Relaxed structures from a DFT study of an O vacancy near the interface of amorphous Al2O3 on ZnO(11-20)

They can include metastable forms and reference structures, such as a clean host or a free molecule. Learned potentials proposed many of the starting structures, and made any amorphous part.

A periodic cell (Al50O138Zn64, charge +2), relaxed in r2SCAN:
252
Lattice="11.2082 0 0 0 10.4233 0 0 0 24.4161" pbc="T T T"
O 7.404 0.384 0.347
Zn 7.756 2.804 0.519
O 3.936 7.236 0.503
Zn 7.51 7.247 0.539
O 9.744 1.828 0.596
Zn 3.783 5.238 0.62
Zn 9.371 10.285 0.58
O 1.83 4.567 0.694
O 7.578 4.885 0.7
Zn 1.951 7.947 0.747
O 2.002 9.864 0.73
O 3.987 2.097 0.8
Zn 2.038 2.611 0.79
O 9.463 7.298 0.854
Zn 3.746 0.106 0.98
Zn 9.429 5.271 0.996
Zn 6.745 0.23 2.214
O 6.805 2.255 2.215
O 1.145 1.963 2.335
Zn 10.463 2.526 2.289
O 4.705 4.699 2.272
O 6.664 7.198 2.309
Zn 4.845 7.863 2.262
O 10.334 9.832 2.275
O 4.919 9.855 2.341
Zn 1.014 10.396 2.299
Zn 4.924 2.748 2.416
O 10.461 4.52 2.408
Zn 6.618 5.194 2.356
Zn 1.083 5.259 2.432
O 1.117 7.215 2.411
Zn 10.46 7.875 2.422
O 7.613 9.847 3.803
O 3.962 1.983 3.938
O 9.548 1.97 3.933
Zn 7.701 2.65 3.93
O 7.637 4.62 3.945
O 3.928 7.244 3.907
Zn 7.631 7.846 3.883
O 2.04 9.827 3.93
Zn 2.08 2.581 3.975
O 2.051 4.562 3.972
Zn 9.506 5.21 4.026
Zn 3.89 5.267 3.973
O 9.5 7.188 3.995
Zn 2.056 7.854 4.011
Zn 3.927 10.419 3.984
Zn 9.499 10.414 3.963
O 6.76 1.948 5.516
O 4.864 4.572 5.54
Zn 6.746 10.388 5.507
O 1.15 1.941 5.582
Zn 4.893 2.586 5.577
Zn 10.489 2.561 5.564
O 10.472 4.541 5.598
Zn 1.127 5.174 5.605
Zn 6.729 5.222 5.572
O 1.131 7.155 5.608
O 6.745 7.2 5.553
Zn 4.87 7.802 5.56
Zn 10.462 7.777 5.609
O 4.869 9.778 5.583
O 10.459 9.76 5.563
Zn 1.127 10.386 5.583
Zn 7.708 2.535 7.139
O 7.687 4.517 7.145
O 7.689 9.731 7.122
O 3.972 1.916 7.183
O 9.575 1.896 7.187
Zn 2.102 2.535 7.202
O 2.087 4.515 7.193
Zn 9.556 5.13 7.239
Zn 3.949 5.153 7.184
O 3.962 7.137 7.196
O 9.552 7.113 7.233
Zn 2.083 7.751 7.223
Zn 7.685 7.753 7.194
O 2.082 9.729 7.185
Zn 9.564 10.338 7.232
Zn 3.955 10.358 7.233
O 1.202 1.878 8.84
O 6.797 1.87 8.765
Zn 4.932 2.508 8.794
Zn 10.535 2.478 8.796
O 4.899 4.493 8.786
O 10.506 4.461 8.842
Zn 1.163 5.091 8.826
Zn 6.766 5.119 8.765
Zn 4.913 7.735 8.812
Zn 10.502 7.696 8.843
Zn 1.169 10.321 8.822
Zn 6.77 10.315 8.757
O 1.17 7.078 8.857
O 6.782 7.099 8.853
O 4.893 9.711 8.861
O 10.504 9.677 8.863
Zn 7.779 2.46 10.336
O 7.723 4.436 10.331
O 7.721 9.64 10.347
O 4.056 1.844 10.423
O 9.638 1.789 10.428
Zn 2.193 2.473 10.435
O 2.117 4.465 10.426
Zn 3.98 5.104 10.397
Zn 2.162 7.68 10.423
O 2.122 9.649 10.408
Zn 9.594 5.007 10.496
O 9.577 7.009 10.477
O 4.045 7.094 10.479
Zn 7.713 7.669 10.483
Zn 9.602 10.224 10.535
Zn 3.995 10.284 10.532
O 6.865 1.81 12.031
Zn 10.675 2.358 11.993
O 4.983 4.447 12.019
Zn 6.879 5.011 12.012
Zn 6.832 10.209 12.001
O 1.337 1.741 12.1
Zn 4.94 2.411 12.09
O 10.555 4.344 12.127
Zn 1.201 4.997 12.127
O 1.232 7.027 12.148
Zn 10.523 7.561 12.062
Zn 4.945 7.696 12.145
Zn 1.228 10.189 12.082
O 6.831 6.98 12.287
O 10.547 9.544 12.25
O 4.96 9.698 12.25
O 8.06 9.204 13.136
O 8.12 4.132 13.193
O 2.592 9.301 13.245
O 2.515 4.135 13.29
O 9.388 1.512 13.374
O 3.737 1.568 13.387
Al 7.834 2.432 13.41
O 3.762 6.702 13.425
Al 4.066 4.945 13.486
Al 2.236 7.603 13.523
O 9.436 6.592 13.575
Al 2.191 2.411 13.664
Al 7.873 7.54 13.676
Al 9.765 4.736 13.785
Al 9.538 9.943 13.832
Al 3.971 10.301 13.812
O 0.583 2.784 14.349
O 0.179 5.404 14.509
O 11.058 0.154 14.759
O 6.78 2.023 14.764
O 4.926 4.163 14.775
Al 10.388 1.904 14.896
O 1.176 7.946 14.923
O 5.311 10.036 15.017
Al 10.814 7.017 15.062
O 9.562 3.553 15.225
O 9.759 8.491 15.212
O 8.526 0.123 15.329
O 7.302 7.411 15.336
Al 1.226 4.226 15.425
O 2.702 0.152 15.521
Al 6.85 0.418 15.505
Al 1.194 9.658 15.538
O 2.525 2.848 15.709
O 2.636 5.372 15.84
Al 6.215 3.237 15.933
O 6.971 4.828 16.125
Al 3.816 4.022 16.177
Al 6.158 6.45 16.407
O 4.707 7.706 16.416
Al 9.878 10.148 16.456
O 10.158 1.574 16.687
O 10.221 6.534 16.681
Al 8.672 7.532 16.669
Al 4.958 9.452 16.702
Al 3.182 1.454 16.756
O 4.712 2.51 16.767
Al 9.977 3.325 16.974
Al 3.374 6.529 17.045
O 0.439 4.086 17.076
O 0.311 9.611 17.122
O 6.437 0.038 17.225
O 4.735 5.28 17.176
O 7.309 2.734 17.405
O 7.452 6.641 17.709
O 8.973 9.042 17.652
Al 7.505 4.75 17.826
O 1.733 6.993 17.757
O 3.912 10.336 17.784
Al 0.181 5.986 18
O 9.217 4.435 18.151
O 2.214 1.658 18.333
Al 6.887 1.36 18.382
O 2.824 4.394 18.808
O 4.077 6.916 18.824
Al 0.235 9.012 18.773
Al 1.321 3.217 18.889
Al 4.521 5.12 19.048
O 10.705 7.405 19.11
Al 2.941 0.257 19.206
O 6.299 4.561 19.16
O 8.206 0.584 19.333
O 10.776 2.476 19.324
Al 2.553 7.563 19.267
O 0.361 4.859 19.43
O 1.907 9.224 19.38
Al 8.705 9.337 19.358
Al 9.947 4.096 19.767
O 6.052 1.898 19.941
O 10.378 9.91 20.002
Al 9.563 1.475 20.174
O 8.574 2.991 20.34
Al 6.896 3.485 20.44
O 1.993 6.666 20.563
Al 9.829 7.061 20.629
O 8.309 8.1 20.555
O 1.772 3.063 20.714
Al 2.32 4.838 20.665
O 3.844 0.213 20.786
O 4.18 4.851 20.823
O 9.431 5.377 20.937
Al 5.529 0.735 21.163
O 6.531 9.778 21.734
O 6.848 4.605 21.818
O 10.99 7.808 21.789
O 9.995 1.146 21.924
Al 10.791 9.867 21.944
O 1.223 0.226 21.974
Al 1.462 2.065 22.084
Al 5.24 5.24 22.141
Al 7.077 7.983 22.079
O 5.442 7.006 22.194
Al 1.557 7.106 22.22
O 1.821 5.259 22.387
Al 2.949 10.198 22.429
Al 8.563 5.024 22.549
O 2.857 8.351 22.544
O 5.711 1.567 22.755
O 8.349 6.881 22.839
O 2.97 1.69 22.908
O 8.627 3.333 23.169
Al 9.991 2.3 23.324
O 0.463 2.969 23.287
Al 4.534 8.047 23.413
Al 4.417 2.51 23.527
O 4.593 4.272 23.503
O 10.039 9.284 23.469
Al 6.283 10.276 23.518
O 10.219 5.368 23.554
Al 10.196 7.423 23.597
O 4.443 9.896 23.567
Al 0.746 4.901 23.687
O 6.444 8.459 23.846
O 0.814 6.998 23.917

A periodic cell (Al50O138Zn64, charge +1, net moment 1 μB), relaxed in r2SCAN:
252
Lattice="11.2082 0 0 0 10.4233 0 0 0 24.4161" pbc="T T T"
O 7.431 0.225 0.367
O 3.943 7.195 0.491
O 9.723 1.829 0.601
Zn 7.798 2.876 0.556
O 1.879 4.582 0.644
Zn 3.838 5.205 0.604
Zn 7.521 7.208 0.574
Zn 9.401 10.255 0.553
O 7.589 4.934 0.717
Zn 1.96 7.918 0.704
O 2.033 9.842 0.691
O 4.038 2.08 0.807
Zn 2.088 2.632 0.802
O 9.48 7.281 0.794
Zn 3.769 0.089 0.991
Zn 9.468 5.269 0.965
Zn 6.77 0.202 2.224
O 6.842 2.237 2.183
O 1.174 1.953 2.316
Zn 10.489 2.511 2.285
O 4.727 4.677 2.27
O 6.666 7.202 2.333
Zn 4.842 7.852 2.268
O 10.361 9.825 2.253
Zn 1.046 10.379 2.275
Zn 4.96 2.726 2.438
O 10.488 4.51 2.378
Zn 6.628 5.203 2.392
Zn 1.111 5.254 2.406
O 1.129 7.21 2.377
Zn 10.466 7.865 2.381
O 4.93 9.844 2.357
O 7.628 9.85 3.825
O 3.976 1.977 3.949
O 9.566 1.965 3.922
Zn 7.716 2.632 3.928
O 3.929 7.233 3.91
Zn 7.643 7.853 3.901
O 2.045 9.823 3.925
Zn 9.522 10.408 3.948
Zn 2.09 2.571 3.98
O 2.057 4.554 3.957
O 7.654 4.604 3.951
Zn 9.525 5.202 4.003
Zn 3.898 5.256 3.977
O 9.512 7.181 3.958
Zn 2.055 7.848 3.995
Zn 3.936 10.411 4.008
O 6.755 1.95 5.506
Zn 6.741 10.389 5.525
O 1.157 1.94 5.586
Zn 4.886 2.586 5.605
Zn 10.493 2.56 5.564
O 10.48 4.541 5.581
O 4.859 4.574 5.559
Zn 1.138 5.172 5.603
Zn 6.729 5.221 5.57
O 1.138 7.156 5.599
O 6.741 7.2 5.55
Zn 4.863 7.8 5.574
Zn 10.468 7.778 5.579
O 4.862 9.78 5.621
O 10.461 9.761 5.561
Zn 1.135 10.381 5.591
Zn 7.693 2.542 7.134
O 3.965 1.925 7.218
O 9.563 1.906 7.183
Zn 2.091 2.542 7.216
O 2.08 4.524 7.208
O 7.678 4.525 7.152
Zn 9.552 5.141 7.213
Zn 3.942 5.164 7.209
O 9.546 7.125 7.198
O 3.959 7.15 7.218
Zn 2.079 7.759 7.222
Zn 7.678 7.766 7.187
O 2.069 9.741 7.218
O 7.67 9.747 7.158
Zn 9.553 10.348 7.222
Zn 3.947 10.366 7.279
Zn 6.721 5.153 8.738
O 6.768 1.889 8.761
Zn 4.897 2.52 8.847
Zn 10.519 2.491 8.79
O 4.861 4.511 8.841
O 10.504 4.472 8.817
Zn 1.163 5.11 8.846
O 6.748 7.132 8.835
Zn 10.511 7.727 8.789
Zn 4.88 7.775 8.845
Zn 6.731 10.334 8.78
O 1.187 1.899 8.866
O 1.176 7.099 8.872
O 10.481 9.707 8.874
Zn 1.157 10.338 8.856
O 4.847 9.753 8.96
Zn 7.747 2.549 10.3
O 7.672 4.522 10.332
O 9.596 1.824 10.436
Zn 9.564 5.042 10.435
O 9.56 7.036 10.393
Zn 2.157 7.72 10.443
Zn 7.693 7.673 10.449
O 7.684 9.652 10.407
O 4.019 1.875 10.497
Zn 2.158 2.508 10.459
O 2.096 4.504 10.483
Zn 3.966 5.152 10.46
O 4.047 7.146 10.535
O 2.042 9.687 10.497
Zn 9.56 10.264 10.523
Zn 3.92 10.313 10.65
Zn 6.708 10.286 11.924
O 6.808 1.871 11.951
Zn 10.665 2.35 11.977
O 10.529 4.319 12.045
Zn 6.825 5.152 12.004
Zn 10.5 7.597 11.97
O 1.325 1.744 12.139
O 4.939 4.514 12.128
Zn 4.881 2.457 12.161
Zn 1.164 5.064 12.157
O 1.2 7.113 12.169
Zn 4.922 7.772 12.223
Zn 1.119 10.192 12.188
O 6.87 7.153 12.308
O 10.335 9.551 12.298
O 4.91 9.761 12.419
O 8.037 4.168 13.128
Al 7.764 2.476 13.33
O 9.397 6.56 13.343
O 2.557 9.368 13.313
O 9.28 1.514 13.44
O 2.464 4.172 13.389
O 3.688 6.764 13.431
O 3.733 1.598 13.535
Al 9.71 4.776 13.628
Al 4.009 5.023 13.597
Al 2.177 7.689 13.572
O 7.672 9.535 13.56
Al 2.159 2.412 13.703
Al 7.956 7.627 13.723
Al 9.504 10.003 13.982
Al 3.884 10.327 14.068
O 0.55 2.854 14.326
O 0.204 5.493 14.322
O 11.058 0.241 14.645
O 6.686 1.905 14.617
Al 6.909 0.132 14.949
Al 10.378 1.948 14.865
O 4.912 4.205 14.876
Al 10.786 7.037 14.938
O 9.542 8.377 14.887
O 1.075 8.055 14.978
O 9.519 3.678 15.085
Al 1.288 4.354 15.247
O 7.399 7.076 15.283
O 5.265 10.052 15.367
O 2.559 0.199 15.602
O 8.482 0.147 15.691
O 2.728 5.491 15.718
Al 0.983 9.778 15.661
O 2.478 2.924 15.75
Al 6.051 3.041 15.86
O 4.861 7.537 16.127
Al 3.741 4.11 16.267
O 6.866 4.602 16.398
Al 6.212 6.315 16.455
Al 8.714 7.568 16.495
O 10.205 6.571 16.572
O 10.23 1.849 16.653
Al 3.138 1.486 16.81
Al 10.084 3.605 16.752
O 4.594 2.66 16.915
O 0.429 4.406 16.86
Al 3.436 6.699 16.924
Al 9.527 0.215 17.144
Al 4.895 9.135 17.16
O 0.032 9.817 17.21
O 7.069 2.251 17.285
O 4.63 5.383 17.441
O 1.784 6.888 17.704
O 7.314 6.98 17.729
O 8.972 8.883 17.685
O 3.989 0.128 17.792
Al 7.449 3.901 17.866
Al 0.231 5.982 17.918
O 9.149 4.225 18.114
O 6.407 9.655 18.199
O 3.981 7.967 18.302
O 2.139 1.608 18.365
Al 6.966 0.952 18.466
O 8.696 0.74 18.709
Al 7.618 8.403 18.725
O 2.815 4.181 18.777
Al 11.164 9.066 18.835
Al 4.554 4.467 18.988
Al 1.346 3.068 19.063
O 10.725 7.332 19.079
Al 2.476 7.728 19.11
Al 2.904 0.208 19.189
O 6.307 4.083 19.191
O 0.397 4.781 19.346
O 1.718 9.294 19.304
O 10.905 2.408 19.466
Al 9.986 3.982 19.743
O 6.278 1.583 20.023
Al 9.697 1.284 20.133
O 10.426 9.967 20.181
O 8.655 2.831 20.348
O 2.239 6.702 20.442
O 8.065 7.865 20.372
Al 6.995 3.201 20.612
Al 2.348 4.858 20.597
Al 9.74 7.04 20.556
O 4.227 4.777 20.711
O 3.807 0.138 20.791
O 1.877 3.059 20.806
O 9.442 5.302 20.852
Al 5.503 0.546 21.197
O 10.977 7.687 21.725
O 6.872 4.529 21.778
O 6.545 9.648 21.758
O 10.004 1.164 21.992
Al 7.05 7.867 22.026
Al 10.795 9.917 21.961
O 1.24 0.225 22.051
Al 1.489 2.047 22.149
Al 5.259 5.165 22.072
O 5.41 6.925 22.14
Al 1.562 7.109 22.101
O 1.788 5.292 22.266
Al 8.619 5.007 22.487
O 2.857 8.323 22.534
Al 2.939 10.164 22.48
O 5.741 1.493 22.727
O 8.401 6.854 22.722
O 3.009 1.645 22.942
O 8.625 3.343 23.173
Al 10.006 2.321 23.339
O 0.487 2.989 23.309
O 4.599 4.219 23.437
Al 4.532 7.977 23.395
O 10.084 9.237 23.445
Al 4.466 2.451 23.527
O 10.239 5.349 23.51
Al 10.224 7.387 23.527
Al 6.319 10.147 23.542
Al 0.786 4.941 23.643
O 4.474 9.835 23.565
O 6.428 8.318 23.829
O 0.846 6.965 23.856

A periodic cell (Al50O138Zn64), relaxed in r2SCAN:
252
Lattice="11.2082 0 0 0 10.4233 0 0 0 24.4161" pbc="T T T"
Zn 7.609 2.732 0.261
O 3.992 7.205 0.501
O 9.676 1.777 0.555
Zn 3.893 5.201 0.599
Zn 9.593 10.233 0.583
O 7.605 4.621 0.736
O 1.908 4.683 0.701
O 7.602 10.083 0.655
O 3.806 2.147 0.819
Zn 1.876 2.665 0.755
O 9.519 7.321 0.819
Zn 2.045 7.97 0.766
O 2.03 9.866 0.826
Zn 3.773 0.133 0.934
Zn 9.36 5.285 0.887
Zn 7.678 7.969 0.857
O 6.729 2.121 2.225
Zn 10.351 2.562 2.24
Zn 6.742 0.173 2.35
O 4.75 4.692 2.289
Zn 6.67 5.23 2.271
Zn 4.849 7.85 2.269
O 10.403 9.814 2.347
Zn 1.054 0.029 2.362
O 1.051 2.022 2.363
Zn 4.889 2.719 2.403
O 10.431 4.562 2.353
Zn 1.064 5.261 2.437
O 1.155 7.217 2.406
O 6.704 7.233 2.373
Zn 10.507 7.855 2.432
O 4.884 9.842 2.361
O 9.478 2 3.911
Zn 7.612 2.661 3.884
O 3.924 7.248 3.919
O 7.613 9.821 3.946
Zn 3.91 0.016 3.992
Zn 9.481 0.021 3.962
O 3.904 2.004 3.953
Zn 2.026 2.61 3.972
O 2.029 4.594 3.993
O 7.592 4.636 3.952
Zn 9.47 5.203 3.979
Zn 3.885 5.267 3.962
O 9.5 7.187 3.988
Zn 7.628 7.834 3.999
Zn 2.053 7.871 4.022
O 2.03 9.842 3.998
O 6.694 1.989 5.525
Zn 10.415 2.599 5.538
Zn 1.077 0.002 5.611
Zn 6.693 0.008 5.582
O 1.08 1.982 5.582
Zn 4.825 2.616 5.59
O 4.803 4.602 5.579
O 10.418 4.579 5.593
Zn 1.078 5.209 5.612
Zn 6.679 5.224 5.578
O 1.098 7.191 5.614
O 6.694 7.204 5.619
Zn 4.827 7.829 5.588
Zn 10.428 7.809 5.61
O 4.82 9.808 5.622
O 10.415 9.792 5.582
O 9.489 1.949 7.159
O 3.89 1.965 7.2
Zn 2.02 2.588 7.2
Zn 7.62 2.581 7.157
O 2.012 4.567 7.222
O 7.611 4.561 7.187
Zn 3.879 5.201 7.219
Zn 9.485 5.177 7.23
O 3.9 7.185 7.216
O 9.489 7.158 7.216
Zn 2.023 7.799 7.245
O 2.014 9.777 7.22
O 7.607 9.775 7.208
Zn 9.481 10.392 7.214
Zn 7.621 7.795 7.256
Zn 3.885 10.405 7.259
O 1.091 1.943 8.823
O 6.694 1.927 8.777
Zn 10.421 2.547 8.781
Zn 4.828 2.565 8.828
O 10.414 4.523 8.848
O 4.793 4.551 8.843
Zn 6.663 5.175 8.797
Zn 10.43 7.758 8.837
O 10.412 9.738 8.829
Zn 1.073 10.381 8.84
Zn 6.665 10.368 8.836
Zn 1.076 5.151 8.858
O 1.097 7.134 8.864
O 6.682 7.153 8.883
Zn 4.816 7.802 8.857
O 4.783 9.781 8.911
O 9.47 1.841 10.366
Zn 2.08 2.563 10.401
Zn 7.63 2.579 10.367
O 7.593 4.549 10.395
O 9.497 7.081 10.421
O 7.588 9.644 10.429
O 1.98 9.711 10.433
O 3.936 1.928 10.454
O 2.016 4.549 10.478
Zn 9.484 5.09 10.512
Zn 3.903 5.176 10.492
O 3.939 7.165 10.499
Zn 2.053 7.743 10.462
Zn 7.612 7.661 10.541
Zn 9.453 10.276 10.466
Zn 3.847 10.357 10.588
Zn 10.518 2.32 11.933
O 1.199 1.766 12.019
O 6.71 1.797 11.978
Zn 6.657 10.203 12.04
Zn 4.83 2.509 12.135
O 10.466 4.273 12.065
O 4.871 4.544 12.126
Zn 6.815 5.161 12.148
Zn 10.337 7.587 12.135
O 10.298 9.623 12.136
Zn 1.019 10.195 12.119
Zn 1.061 5.089 12.173
O 1.085 7.132 12.18
Zn 4.846 7.767 12.2
O 4.79 9.761 12.261
O 6.736 7.176 12.368
O 9.04 6.318 13.106
O 7.946 3.99 13.166
O 2.447 9.387 13.237
O 2.38 4.157 13.35
O 9.287 1.48 13.391
O 3.617 1.604 13.408
Al 7.693 2.31 13.375
O 3.606 6.76 13.366
Al 2.049 2.396 13.516
Al 2.13 7.704 13.538
Al 9.592 4.709 13.648
Al 3.921 5.019 13.637
O 7.657 9.484 13.594
Al 7.992 7.62 13.774
Al 9.531 9.98 13.882
Al 3.83 10.331 13.892
O 0.113 5.512 14.336
O 9.787 8.239 14.347
O 0.562 2.802 14.36
O 11.125 0.208 14.541
O 6.731 1.748 14.734
O 4.883 4.088 14.788
Al 10.369 1.877 14.864
O 5.128 9.909 15.047
O 9.526 3.6 15.111
Al 10.906 7.069 15.069
O 1.208 8.033 15.067
Al 1.284 4.306 15.246
Al 6.917 10.405 15.239
O 7.559 7.26 15.46
O 8.713 0.023 15.553
O 2.553 0.236 15.572
O 2.789 5.458 15.587
Al 1.026 9.791 15.615
O 2.46 2.955 15.899
Al 6.166 3.02 15.869
O 4.937 7.446 15.959
O 6.883 4.644 16.122
Al 3.806 4.055 16.231
Al 6.255 6.3 16.354
O 10.262 6.653 16.644
O 10.268 1.76 16.669
Al 3.168 1.49 16.783
Al 10.086 3.513 16.788
O 0.407 4.408 16.838
Al 3.492 6.67 16.797
Al 4.913 9.215 16.814
O 4.692 2.595 16.87
Al 8.637 7.28 16.929
Al 9.562 0.102 17.097
O 6.528 10.199 17.051
O 0.023 9.706 17.163
O 7.294 2.566 17.302
O 4.624 5.332 17.392
O 4.042 0.099 17.682
O 1.868 6.786 17.666
Al 7.49 4.427 17.79
O 7.399 6.353 17.805
O 8.849 8.794 17.765
Al 0.306 5.923 17.944
O 9.245 4.327 18.109
O 4.033 7.999 18.068
Al 6.957 1.132 18.227
O 2.232 1.561 18.414
O 8.665 0.587 18.723
O 2.875 4.138 18.834
Al 0.1 9.032 18.819
Al 4.598 4.486 18.998
Al 2.612 7.676 19.01
Al 3.034 0.127 19.107
Al 1.429 3.023 19.096
O 6.345 4.169 19.149
O 10.829 7.322 19.076
O 1.832 9.235 19.233
Al 7.873 9.158 19.198
O 10.952 2.401 19.356
O 0.491 4.764 19.373
Al 10.052 3.985 19.712
O 6.295 1.61 19.938
Al 9.79 1.295 20.114
O 10.542 9.978 20.122
O 8.739 2.805 20.299
O 2.363 6.706 20.392
Al 7.057 3.194 20.471
O 8.312 8.008 20.512
Al 5.892 10.339 20.452
Al 2.404 4.849 20.608
Al 9.871 7.064 20.573
O 4.061 10.311 20.6
O 4.284 4.78 20.736
O 9.545 5.323 20.826
O 1.862 3.071 20.862
O 11.138 7.755 21.697
O 6.968 4.448 21.754
O 10.19 1.147 21.95
O 6.734 9.754 21.919
Al 10.983 9.898 21.925
O 1.482 0.171 21.994
Al 1.711 7.178 22.042
Al 5.371 5.141 22.066
O 5.553 6.905 22.118
Al 7.195 7.882 22.116
Al 1.747 1.974 22.18
O 1.863 5.356 22.279
Al 3.256 10.146 22.285
Al 8.733 5 22.429
O 3.046 8.314 22.483
O 3.413 1.602 22.672
O 8.557 6.84 22.729
O 8.897 3.375 23.072
Al 10.18 2.273 23.337
Al 4.661 7.961 23.403
O 10.225 9.259 23.432
O 0.742 2.702 23.472
O 4.695 4.228 23.465
Al 10.283 7.415 23.534
O 10.384 5.406 23.558
O 4.578 9.848 23.595
O 6.194 1.626 23.686
Al 4.623 2.448 23.661
Al 0.929 5.231 23.733
Al 6.417 10.214 23.668
O 6.463 8.278 23.825
O 0.96 7.088 23.852
